Calculated properties

[r²SCAN+rVV10//rev-vdW-DF2] Rh4F20(s), molecular crystal in the P21/c structure, primitive cell of 2 formula units (remark: the same calculation in rev-vdW-DF2 missed its lab check on differences between like compounds; melting and decomposition are ignored; the crystal's vibrations may need more k-points; a free molecule has an imaginary mode; a free molecule's electronic state is unsure): log10 of the vapor pressure in Pa (150 °C) = -0.7
[r²SCAN+rVV10//rev-vdW-DF2] solid Dy(thd)3(bipy), molecular crystal in the P-1 structure, primitive cell of 2 formula units (remark: the same calculation in rev-vdW-DF2 missed its lab check on differences between like compounds; melting and decomposition are ignored): log10 of the vapor pressure in Pa (25 °C) = -14.0, log10 of the vapor pressure in Pa (175 °C) = -1.7, log10 of the vapor pressure in Pa (225 °C) = 0.7, log10 of the vapor pressure in Pa (275 °C) = 2.7, sublimation temperature at a vapor pressure of 1 Torr = 533 K
[PBE0-D4//rev-vdW-DF2] solid C10H24Cl2GeN6 (SMILES CN(C)C(=[N][Ge]([Cl])([Cl])[N]=C(N(C)C)N(C)C)N(C)C), molecular crystal, space group P21/c, 4 formula units per primitive cell (remark: the same calculation in rev-vdW-DF2 missed its lab check on differences between like compounds; melting and decomposition are ignored): log10 of the vapor pressure in Pa (25 °C) = -2.8, log10 of the vapor pressure in Pa (125 °C) = 2.4, log10 of the vapor pressure in Pa (175 °C) = 4.1, log10 of the vapor pressure in Pa (225 °C) = 5.4, sublimation temperature at a vapor pressure of 1 Torr = 392 K
[rev-vdW-DF2] solid ZnBr2, framework structure, space group I41/acd, 16 formula units per primitive cell (remark: this method missed its lab check on differences between like compounds; melting and decomposition are ignored; this functional's sublimation energies depend on the pseudopotentials): log10 of the vapor pressure in Pa (25 °C) = -8.3, log10 of the vapor pressure in Pa (250 °C) = 1.1, log10 of the vapor pressure in Pa (300 °C) = 2.2, log10 of the vapor pressure in Pa (350 °C) = 3.0, sublimation temperature at a vapor pressure of 1 Torr = 572 K